Formula & System & Method & Remark & Result \\
\hline
amorphous Al$_{2}$O$_{3}$ surface with an OH density of 7.2 nm⁻² & reaction OH* + BuNH2 → C4H10N* + H2O (BuNH2 = butylamine), in-plane cell area 1.11 nm², pressure of the gas 10 Pa & transition-state theory on optB88-vdW//r2SCAN+rVV10 & r2SCAN+rVV10 missed its lab check on sticking probabilities; one patch of a glass that a learned potential made; the slab has a lower form & log10(net TOF / s⁻¹) at 150 °C, without competing reactions -6.6; log10(net TOF / s⁻¹) at 250 °C, without competing reactions -2.4; log10(net TOF / s⁻¹) at 350 °C, without competing reactions -0.5; log10(net TOF / s⁻¹) at 450 °C, without competing reactions -0.4 \\
SiO$_{2}$ (amorphous, dried, strained exposed Si, 1.4 free OH/nm²) & reaction HfCl4 → HfCl3* + Cl* at a full inhibitor layer of butanethiol (bound by BuSH → C4H9S* + H*; 0.7 per nm²), in-plane cell area 1.45 nm², pressure of the gas 10 Pa & transition-state theory on r2SCAN+rVV10 & not checked against measurements; from a constrained structure, not a true saddle; one patch of a glass that a learned potential made; the product can fall back, so it assumes a further step that takes 1 s; the slab has a lower form; with estimated vibrations & log10(net TOF / s⁻¹) at 150 °C, without competing reactions 0.5; log10(net TOF / s⁻¹) at 250 °C, without competing reactions -2.0; log10(net TOF / s⁻¹) at 350 °C, without competing reactions -3.7 \\
amorphous TiO$_{2}$ surface with an OH density of 4.1 nm⁻² & reaction C5H13O2Si* + H* → C3H8 + C2H6O2Si* at a full inhibitor layer of trimethoxy(propyl)silane (bound by Si(nPr)(OMe)3 + H* → SiC5H13O2* + CH4O; 2.0 per nm²), 1.46 nm² surface unit cell & transition-state theory on ωB97M-V//r2SCAN+rVV10 & r2SCAN+rVV10 missed its lab check on layers' densities and losses; a higher saddle may lie on the way; one patch of a glass that a learned potential made; other bonds change too; the loss may only thin the layer & log10(net TOF / s⁻¹) at 150 °C, without competing reactions -11.7; log10(net TOF / s⁻¹) at 250 °C, without competing reactions -6.9; log10(net TOF / s⁻¹) at 350 °C, without competing reactions -3.6; log10(net TOF / s⁻¹) at 450 °C, without competing reactions -1.3 \\
bare (0001) face of ruthenium & reaction [C6H5N]H* + Ti(NMe2)4 → [C6H5N]Ti(NMe2)3* + HNMe2 (Ti(NMe2)4 = tetrakis(dimethylamido)titanium) at a full inhibitor layer of aniline (bound by aniline → C6H6N* + ½ H2; 1.9 per nm²), in-plane cell area 1.57 nm², pressure of the gas 10 Pa & transition-state theory on rev-vdW-DF2//r2SCAN+rVV10 & not checked against measurements; with estimated vibrations & log10(net TOF / s⁻¹) at 150 °C, without competing reactions -2.9; log10(net TOF / s⁻¹) at 250 °C, without competing reactions -3.6; log10(net TOF / s⁻¹) at 350 °C, without competing reactions -4.1 \\
a-Si$_{3}$N$_{4}$ with 4.3 NH$_{2}$/nm² and 4.3 NH/nm² & reaction Mo(CO)6 → MoC6O6(NH2)* (in which the surface's Si-N bond parts, with what it took from the surface in brackets) at a full inhibitor layer of CF3COOH (bound by CF3COOH + NH2* → C2O2F3* + NH3; 3.4 per nm²), in-plane cell area 1.16 nm², pressure of the gas 10 Pa & transition-state theory on rev-vdW-DF2//r2SCAN+rVV10 & not checked against measurements; its edge-sharing tetrahedra may be unusually reactive; one patch of a glass that a learned potential made; the slab has a lower form; with estimated vibrations & log10(net TOF / s⁻¹) at 150 °C, without competing reactions -23.5; log10(net TOF / s⁻¹) at 250 °C, without competing reactions -19.0; log10(net TOF / s⁻¹) at 350 °C, without competing reactions -16.0 \\
amorphous HfO2 with 6.7 OH per nm² & reaction HfCl4 → HfCl3* + Cl* at a full inhibitor layer of iodoethane (bound by EtI → C2H5* + I*; 1.7 per nm²), less one molecule per cell,, 1.19 nm² cell, gas at 10 Pa & transition-state theory on rev-vdW-DF2//r2SCAN+rVV10 & not checked against measurements; one patch of a glass that a learned potential made; the product can fall back, so it assumes a further step that takes 1 s; with estimated vibrations & log10(net TOF / s⁻¹) at 150 °C, without competing reactions -13.0; log10(net TOF / s⁻¹) at 250 °C, without competing reactions -10.4; log10(net TOF / s⁻¹) at 350 °C, without competing reactions -8.6 \\
bare (110) face of tungsten & reaction HfCp2Me2 → Hf(C5H5)2Me* + Me* (HfCp2Me2 = bis(cyclopentadienyl)dimethylhafnium) at a full inhibitor layer of 3-hexyne (bound by hexyne → C6H9* + ½ H2; 3.4 per nm²), in-plane cell area 1.48 nm², pressure of the gas 10 Pa & transition-state theory on optB88-vdW//r2SCAN+rVV10 & not checked against measurements; a product has no bond to the surface, and might desorb; with estimated vibrations & log10(net TOF / s⁻¹) at 150 °C, without competing reactions -29.8; log10(net TOF / s⁻¹) at 250 °C, without competing reactions -25.0; log10(net TOF / s⁻¹) at 350 °C, without competing reactions -23.0 \\
bare (110) face of molybdenum & reaction C6H17N2Si* + H2 → SiMe2(NMe2)2 + H* at a full inhibitor layer of bis(dimethylamino)dimethylsilane (bound by SiMe2(NMe2)2 → SiC6H17N2* + ½ H2; 2.0 per nm²), in-plane cell area 1.54 nm², pressure of the gas 10 Pa & transition-state theory on rev-vdW-DF2//r2SCAN+rVV10 & r2SCAN+rVV10 missed its lab check on layers' densities and losses; a barrierless path may exist; a higher saddle may lie on the way; the loss may only thin the layer & log10(net TOF / s⁻¹) at 150 °C, without competing reactions 0.4; log10(net TOF / s⁻¹) at 250 °C, without competing reactions 2.4; log10(net TOF / s⁻¹) at 350 °C, without competing reactions 2.5; log10(net TOF / s⁻¹) at 450 °C, without competing reactions 2.5 \\
clean TiSi$_{2}$(001) with the C54 structure & reaction HfCp2Me2 → C12H15Hf* + H* (by C-H scission; HfCp2Me2 = bis(cyclopentadienyl)dimethylhafnium), in-plane cell area 1.57 nm², pressure of the gas 10 Pa & transition-state theory on rev-vdW-DF2//r2SCAN+rVV10 & this method missed its lab check on sticking probabilities; a lower, reacted state exists; assumes that the H is carried off; its electronic state is in doubt; other bonds change too; the slab has a lower form & log10(net TOF / s⁻¹) at 150 °C, without competing reactions 4.1; log10(net TOF / s⁻¹) at 250 °C, without competing reactions 4.1; log10(net TOF / s⁻¹) at 350 °C, without competing reactions 4.0; log10(net TOF / s⁻¹) at 450 °C, without competing reactions 3.9 \\
amorphous WO$_{3}$ with 4.1 × 10¹⁴ OH/cm² (model of W native oxide) & reaction O-[C5H13O2Si]* + Hf(NMe2)4 → O-Hf(NMe2)3* + [C5H13O2Si]NMe2 (Hf(NMe2)4 = tetrakis(dimethylamido)hafnium) at a full inhibitor layer of trimethoxy(propyl)silane (bound by Si(nPr)(OMe)3 + H* → SiC5H13O2* + CH4O; 2.0 per nm²), in-plane cell area 1.46 nm², pressure of the gas 10 Pa & transition-state theory on r2SCAN+rVV10 & not checked against measurements; from a constrained structure, not a true saddle; its electronic state is in doubt; one patch of a glass that a learned potential made; with estimated vibrations & log10(net TOF / s⁻¹) at 150 °C, without competing reactions -27.6; log10(net TOF / s⁻¹) at 250 °C, without competing reactions -23.4; log10(net TOF / s⁻¹) at 350 °C, without competing reactions -20.5 \\
amorphous Ta2O5 with 4.7 OH per nm² & reaction O-[C4H12NSi]* + HfCl4 → O-HfCl3* + [C4H12NSi]Cl at a full inhibitor layer of bis(dimethylamino)dimethylsilane (bound by SiMe2(NMe2)2 + H* → SiC4H12N* + C2H7N; 3.1 per nm²), less one molecule per cell,, 1.27 nm² cell, gas at 10 Pa & transition-state theory on optB88-vdW//r2SCAN+rVV10 & not checked against measurements; one patch of a glass that a learned potential made; other bonds change too; the slab has a lower form; with estimated vibrations & log10(net TOF / s⁻¹) at 150 °C, without competing reactions -9.9; log10(net TOF / s⁻¹) at 250 °C, without competing reactions -8.2; log10(net TOF / s⁻¹) at 350 °C, without competing reactions -7.0 \\
clean Si$_{0.5}$Ge$_{0.5}$(100)-p(2×2) with buckled dimers & reaction Si2H6 → SiH2(SiH3)* + H*, in-plane cell area 1.22 nm², pressure of the gas 10 Pa & transition-state theory on r2SCAN+rVV10 & this method missed its lab check on sticking probabilities; a lower path may exist; one random arrangement of the alloy; the product can fall back, so it assumes a further step that takes 1 s & log10(net TOF / s⁻¹) at 150 °C, without competing reactions 4.3; log10(net TOF / s⁻¹) at 250 °C, without competing reactions 3.7; log10(net TOF / s⁻¹) at 350 °C, without competing reactions 2.6; log10(net TOF / s⁻¹) at 450 °C, without competing reactions 0.6 \\